{"formula": "aminated monoclinic HfO₂(001) surface with 3.8 NH₂ and 3.8 OH groups per nm² (all in bridging sites)", "case": "reaction O-H* + MoO2Cl2 → O-MoO2Cl* + HCl, supercell area 1.06 nm², p_gas = 10 Pa", "xc": "transition-state theory on HSE06-D3(BJ)//r2SCAN+rVV10", "remark": "r2SCAN+rVV10 missed its lab check on sticking probabilities; a lower path may exist; the adsorbed product is no minimum; the products lie above the transition state; the saddle may be that of another motion; the slab has a lower form; with estimated vibrations", "log10 of the net turnover frequency in s⁻¹ at 150 °C, neglecting competing reactions": -2.8, "log10 of the net turnover frequency in s⁻¹ at 250 °C, neglecting competing reactions": 0.2, "log10 of the net turnover frequency in s⁻¹ at 350 °C, neglecting competing reactions": 2.3, "log10 of the net turnover frequency in s⁻¹ at 450 °C, neglecting competing reactions": 3.5}
{"formula": "methylated a-SiO₂ (SiOCH model) with 2.8 Si-CH₃ and 1.4 OH per nm²", "case": "reaction O-H* + Ru(acac)2(CO)2 → O-Ru(acac)(CO)2* + Hacac (Ru(acac)2(CO)2 = bis(acetylacetonato)dicarbonylruthenium) at a full inhibitor layer of (dimethylamino)trimethylsilane (bound by SiMe3(NMe2) + H* → SiC3H9* + C2H7N; 0.7 per nm²), supercell area 1.45 nm², p_gas = 10 Pa", "xc": "transition-state theory on ωB97M-V//r2SCAN+rVV10", "remark": "not checked against measurements; from a constrained structure, not a true saddle; one patch of a glass that a learned potential made; the slab may have a lower form; the top may be a constrained point on the way into the layer; with estimated vibrations", "log10 of the net turnover frequency in s⁻¹ at 150 °C, neglecting competing reactions": -15.4, "log10 of the net turnover frequency in s⁻¹ at 250 °C, neglecting competing reactions": -12.0, "log10 of the net turnover frequency in s⁻¹ at 350 °C, neglecting competing reactions": -9.7}
{"formula": "bare Ru(0001)", "case": "reaction C4H11O3Si* + H2 → Si(nBu)(OH)3 + H* at a full inhibitor layer of butyltrihydroxysilane (bound by Si(nBu)(OH)3 → SiC4H11O3* + ½ H2; 5.1 per nm²), 1.57 nm² cell, gas at 10 Pa", "xc": "transition-state theory on optB88-vdW//r2SCAN+rVV10", "remark": "r2SCAN+rVV10 missed its lab check on layers' densities and losses; other bonds change too", "log10 of the net turnover frequency in s⁻¹ at 150 °C, neglecting competing reactions": -9.7, "log10 of the net turnover frequency in s⁻¹ at 250 °C, neglecting competing reactions": -5.5, "log10 of the net turnover frequency in s⁻¹ at 350 °C, neglecting competing reactions": -3.0, "log10 of the net turnover frequency in s⁻¹ at 450 °C, neglecting competing reactions": -2.1}
{"formula": "clean TiN(100) surface", "case": "reaction [C6H5N]H* + ZnEt2 → [C6H5N]ZnEt* + C2H6 (ZnEt2 = diethylzinc) at a full inhibitor layer of aniline (bound by aniline → C6H6N* + ½ H2; 4.5 per nm²), less one molecule per cell,, supercell area 1.78 nm², p_gas = 10 Pa", "xc": "transition-state theory on r2SCAN+rVV10", "remark": "not checked against measurements; its electronic state is in doubt; with estimated vibrations", "log10 of the net turnover frequency in s⁻¹ at 150 °C, neglecting competing reactions": -7.6, "log10 of the net turnover frequency in s⁻¹ at 250 °C, neglecting competing reactions": -6.1, "log10 of the net turnover frequency in s⁻¹ at 350 °C, neglecting competing reactions": -5.0}
{"formula": "pristine W(110)", "case": "reaction MoO2(acac)2 → C10H13MoO6* + H* (by C-H scission; MoO2(acac)2 = bis(acetylacetonato)dioxomolybdenum) at a full inhibitor layer of acetylacetone (enol) (bound by Hacac → C5H7O2* + ½ H2; 2.7 per nm²), supercell area 1.48 nm², p_gas = 10 Pa", "xc": "transition-state theory on r2SCAN+rVV10", "remark": "not checked against measurements; assumes that the H is carried off; with estimated vibrations", "log10 of the net turnover frequency in s⁻¹ at 150 °C, neglecting competing reactions": -10.0, "log10 of the net turnover frequency in s⁻¹ at 250 °C, neglecting competing reactions": -9.3, "log10 of the net turnover frequency in s⁻¹ at 350 °C, neglecting competing reactions": -8.7}
{"formula": "pristine Cu(111)", "case": "reaction C2H5S* → C2H5* + S* at a full inhibitor layer of ethanethiol (bound by EtSH → C2H5S* + ½ H2; 6.1 per nm²), cell footprint 1.48 nm²", "xc": "transition-state theory on optB88-vdW//r2SCAN+rVV10", "remark": "r2SCAN+rVV10 missed its lab check on layers' densities and losses; a higher saddle may lie on the way; a lower path may exist; a surface atom is also pulled from its site; the product can fall back, so it assumes a further step that takes 1 s; the products may lie far above their lowest places; with estimated vibrations", "log10 of the net turnover frequency in s⁻¹ at 150 °C, neglecting competing reactions": -4.4, "log10 of the net turnover frequency in s⁻¹ at 250 °C, neglecting competing reactions": -3.6, "log10 of the net turnover frequency in s⁻¹ at 350 °C, neglecting competing reactions": -3.1, "log10 of the net turnover frequency in s⁻¹ at 450 °C, neglecting competing reactions": -2.7}
{"formula": "F-terminated amorphous Al₂O₃ (7.2 F nm⁻²)", "case": "reaction Ru(PhEt)(Et-chd) → Ru(PhEt)* + Et-chd (Ru(PhEt)(Et-chd) = (1-ethyl-1,4-cyclohexadiene)(ethylbenzene)ruthenium), supercell area 1.11 nm², p_gas = 10 Pa", "xc": "transition-state theory on ωB97M-V//r2SCAN+rVV10", "remark": "r2SCAN+rVV10 missed its lab check on sticking probabilities; a higher saddle may lie on the way; a lower path may exist; crowded by its periodic images; one patch of a glass that a learned potential made; the saddle may be that of another motion; the slab has a lower form", "log10 of the net turnover frequency in s⁻¹ at 150 °C, neglecting competing reactions": -10.3, "log10 of the net turnover frequency in s⁻¹ at 250 °C, neglecting competing reactions": -6.6, "log10 of the net turnover frequency in s⁻¹ at 350 °C, neglecting competing reactions": -5.4, "log10 of the net turnover frequency in s⁻¹ at 450 °C, neglecting competing reactions": -4.6}